monoclinic SrGa₂PaI₈ (P2/m, No. 10) | r2SCAN+rVV10 | μ_0M_s: 0.023 T
tetragonal TiFe₄Al₈ (I4/mmm, No. 139) | DFT-r2SCAN | μ_0M_s: 0.38 T | spin polarisation at the Fermi level: -26 %
monoclinic CsTl₂MoCl₆ (P2₁/c, No. 14) | r2SCAN+U+rVV10 | μ_0M_s: 0.11 T
Na3Cr2SbS6 (C2/m) | DFT-r2SCAN | μ_0M_s: 0.30 T
orthorhombic Y₃CoGe₂ (Pnma, No. 62) | DFT-r2SCAN | μ_0M_s: 0.006 T | spin polarisation at the Fermi level: -53 %
monoclinic NaNbF₅ (C2/c, No. 15) | DFT-r2SCAN | μ_0M_s: 0.11 T
rhombohedral Rb₂Zn₃AcF₁₂ (R3̄m, No. 166) | DFT-r2SCAN | μ_0M_s: 0.042 T | spin polarisation at the Fermi level: -100 %
CoFeS4 (P2/m) | DFT-r2SCAN | μ_0M_s: 0.14 T | spin polarisation at the Fermi level: 100 %